| compound | system | functional | remark | result |
|---|---|---|---|---|
| transition state of the gas-phase protolysis Rh(CH2CHCHCH2)Cp + CH3SH → Rh(CH2CHCHCH2)(CH3S) + CpH | singlet-state reaction | ωB97X-D3(BJ) | - | imaginary frequency magnitude 937 cm-1; net Hirshfeld charge on the first reactant moiety 0.06 e |
| transition state of the gas-phase oxidative addition Ru(Me-amd)2(CO) + CH3OH → RuH(Me-amd)2(CH3O)(CO) | singlet path; Me-amd: N,N'-dimethylacetamidinate | ωB97X-D3(BJ) | - | imaginary frequency magnitude 512 cm-1; net Hirshfeld charge on the first reactant moiety 0.26 e |
| transition state of the gas-phase abstraction Ir(Me-amd)(CO)2 + CH3 → Ir(CH3NC(CH3)NCH2)(CO)2 + CH4 | doublet path; Me-amd: N,N'-dimethylacetamidinate | ωB97X-D3(BJ) | - | imaginary frequency magnitude 1561 cm-1; net Hirshfeld charge on the first reactant moiety 0.03 e; sum of atomic spin populations over the first reactant 0.44 |
| first-order saddle point in the aqueous H3O⁺ acid hydrolysis of the Zr-O bond of the Zr(OH)3-OZr(OH)3 cluster modelling ZrO2 | 3 further explicit waters, etchant at 1 mol/L, hydrolysis; at this point: Zr-O breaks | B3LYP-D4/C-PCM | - | imaginary frequency magnitude 58 cm-1 |
| the transition state of the gas-phase ligand exchange Ti(N(CH3)2)4 + SiH2Cl2 → TiH(N(CH3)2)3 + SiHCl2N(CH3)2 | singlet path, step 1 of 2 | ωB97X-D3(BJ) | - | imaginary frequency magnitude 55 cm-1; additional inter-reactant Ti–Si bond distance 2.90 Å; Mayer bond order (MBO) of the additional Ti–Si bond linking the reactants 0.14; net Hirshfeld charge on the first reactant moiety 0.27 e |
| second transition state in the aqueous cleavage of the Ga-N bond of Ga(OH)2(H2O)-NHGa(OH)2(H2O) (a cluster model of GaN) by oxalic acid | 3 further explicit waters, etchant at 1 mol/L, a path on which the metal first binds the new group; at this point: Ga-O forms | B3LYP-D4/C-PCM | - | imaginary frequency magnitude 73 cm-1 |
| the transition state of the gas-phase insertion WF6 + SiHCl → W(SiHClF)F5 | singlet path | ωB97X-D3(BJ) | - | imaginary frequency magnitude 190 cm-1; net Hirshfeld charge on the first reactant moiety 0.08 e |
| RhCl3 + H2O2 → Rh(OOH)Cl2 + HCl protolysis transition state in the gas phase | singlet-state reaction | ωB97X-D3(BJ) | - | imaginary frequency magnitude 884 cm-1; net Hirshfeld charge on the first reactant moiety -0.18 e |
| transition state for the gas-phase ligand-exchange reaction CrO2Cl2 + SiH2Cl2 → CrH(O)2Cl + SiHCl3 | singlet-state reaction | ωB97X-D3(BJ) | - | imaginary frequency magnitude 118 cm-1; additional inter-reactant Cr–Si bond distance 2.97 Å; Mayer bond order (MBO) of the additional Cr–Si bond linking the reactants 0.23; net Hirshfeld charge on the first reactant moiety -0.03 e |
| the transition state of the gas-phase oxidative addition IrCl(CO)3 + CH4 → IrH(CH3)Cl(CO)3 | singlet path | ωB97X-D3(BJ) | - | imaginary frequency magnitude 988 cm-1; net Hirshfeld charge on the first reactant moiety -0.04 e |
| proton-transfer transition state of the gas-phase ligand exchange ScBr3 + CH3C(O)OH → Sc(CH3C(O)O)Br2 + HBr | singlet-state reaction | ωB97X-D3(BJ) | - | imaginary frequency magnitude 396 cm-1; net Hirshfeld charge on the first reactant moiety -0.02 e |
| SiHCl3 + CH3CH2OH → SiCl3OCH2CH3 + H2 protolysis transition state in the gas phase | singlet-state reaction | ωB97X-D3(BJ) | - | imaginary frequency magnitude 1363 cm-1; additional inter-reactant Si–H bond distance 1.87 Å; Mayer bond order (MBO) of the additional Si–H bond linking the reactants 0.19; net Hirshfeld charge on the first reactant moiety -0.18 e |
| the transition state of the gas-phase ligand exchange Pt(CH3)2(cod) + TiCl4 → Pt(CH3)(cod)Cl + Ti(CH3)Cl3 | singlet path; cod: 1,5-cyclooctadiene | ωB97X-D3(BJ) | - | imaginary frequency magnitude 60 cm-1; additional inter-reactant H–Ti bond distance 2.22 Å; Mayer bond order (MBO) of the additional H–Ti bond linking the reactants 0.12; net Hirshfeld charge on the first reactant moiety 0.36 e |
| TS of the silylation NbI5(g) + SiH2Cl2(g) → Nb(SiHCl2)I4(g) + HI(g) | singlet-state reaction | ωB97X-D3(BJ) | - | imaginary frequency magnitude 69 cm-1; additional inter-reactant Nb–Cl bond distance 3.08 Å; Mayer bond order (MBO) of the additional Nb–Cl bond linking the reactants 0.23; net Hirshfeld charge on the first reactant moiety 0.07 e |
| Nb(OH)3Cl2 + H2O → Nb(OH)4Cl + HCl protolysis transition state in the gas phase | singlet channel, step 1 out of 2 | ωB97X-D3(BJ) | - | imaginary frequency magnitude 116 cm-1; net Hirshfeld charge on the first reactant moiety -0.10 e |
| transition state of the gas-phase silylation MoH2(EtCp)2 + SiH4 → MoH2(EtCp)(SiH3) + EtCpH | triplet path; EtCpH: 1-ethylcyclopentadiene | ωB97X-D3(BJ) | - | imaginary frequency magnitude 677 cm-1; additional inter-reactant Mo–H bond distance 1.74 Å; Mayer bond order (MBO) of the additional Mo–H bond linking the reactants 0.43; additional inter-reactant H–Si bond distance 1.98 Å; Mayer bond order (MBO) of the additional H–Si bond linking the reactants 0.26; net Hirshfeld charge on the first reactant moiety 0.19 e |
| transition state for the gas-phase ligand-exchange reaction SnH3(CH3) + BH3 → SnH4 + BH2CH3 | singlet-state reaction | ωB97X-D3(BJ) | - | imaginary frequency magnitude 296 cm-1; additional inter-reactant Sn–B bond distance 2.65 Å; Mayer bond order (MBO) of the additional Sn–B bond linking the reactants 0.20; net Hirshfeld charge on the first reactant moiety 0.23 e |
| transition state of the gas-phase protolysis NiCp(NO) + N2H4 → Ni(NH2NH)(NO) + CpH | singlet-state reaction | ωB97X-D3(BJ) | spin-contaminated | imaginary frequency magnitude 622 cm-1; net Hirshfeld charge on the first reactant moiety 0.07 e; magnitude of the net spin population on the first reactant's atoms 0.10 |
| gas-phase transition state en route from MoOCl3 and Si2H6 to the addition product Mo(SiH3O)(SiH3)Cl3 | on the doublet potential energy surface | ωB97X-V | - | imaginary frequency magnitude 335 cm-1; additional inter-reactant Mo–Si bond distance 2.87 Å; Mayer bond order (MBO) of the additional Mo–Si bond linking the reactants 0.27; net Hirshfeld charge on the first reactant moiety -0.20 e; sum of atomic spin populations over the first reactant 1.01 |
| transition state of the gas-phase abstraction Al(CH3CH(CH3)O)(CH3)2 + Br → Al(CH3CH(CH3)O)(CH2)(CH3) + HBr | on the doublet potential energy surface | ωB97X-D3(BJ) | - | imaginary frequency magnitude 158 cm-1; additional inter-reactant Al–Br bond distance 2.95 Å; Mayer bond order (MBO) of the additional Al–Br bond linking the reactants 0.22; net Hirshfeld charge on the first reactant moiety -0.02 e; sum of atomic spin populations over the first reactant 0.93 |
| Al(C2H5)Cl2 + HCl → AlCl3 + C2H6 protolysis transition state in the gas phase | singlet-state reaction | ωB97X-D3(BJ) | - | imaginary frequency magnitude 832 cm-1; net Hirshfeld charge on the first reactant moiety -0.09 e |
| transition state of the gas-phase oxygen transfer Ru(cymene) + N2O → RuO(cymene) + N2 | triplet path, step 2 of 2; cymene: p-cymene | ωB97X-D3(BJ) | - | imaginary frequency magnitude 621 cm-1; additional inter-reactant Ru–N bond distance 2.23 Å; Mayer bond order (MBO) of the additional Ru–N bond linking the reactants 0.39; net Hirshfeld charge on the first reactant moiety 0.37 e; sum of atomic spin populations over the first reactant 1.03 |
| the transition state in the aqueous cleavage of the Ga-O bond of Ga(OH)2(H2O)-OZn(OH)(H2O)2 (a cluster model of an oxide of In, Ga, Zn or Sn, such as IGZO or ITO) by OH⁻ | 3 further explicit waters, etchant at 1 mol/L, hydrolysis; at this point: Ga-O breaks | B3LYP-D4/C-PCM | - | imaginary frequency magnitude 84 cm-1 |
| In(CH3O)2(CH3) + CH3OH → In(CH3O)3 + CH4 protolysis transition state in the gas phase | singlet-state reaction | ωB97X-D3(BJ) | - | imaginary frequency magnitude 1455 cm-1; net Hirshfeld charge on the first reactant moiety 0.07 e |